DFT results

Formula; Symmetry; Case; Theory; Result
VMo2TaC4; R3m, no. 160; -4.5% biaxial (10-10) strain at constant perpendicular cell length; PBE; "average distance from each atom to its closest neighbor 2.078 Å; shortest bond length from C to its first coordination sphere 2.018 Å; maximum distance from C to its first-shell neighbors 2.188 Å"
MgIn4P4O; P-43m, no. 215; -; MACE-MPA-0 (machine-learned potential); E_form 0.0 eV per atom